First-principles data

Compound; Symmetry; Functional; Result; observed
PrCrO3; Pnma; r2SCAN+rVV10; "D_calc 6.94 g/cm3; E_hull (compound itself excluded from the hull) -138 meV atom⁻¹"; density 6.949 g/cm³ (perovskite, from unit-cell volume)
Ca3Co16MnO32; P1; r2SCAN+U; "shear modulus 57 GPa; modulus of elasticity 144 GPa"; -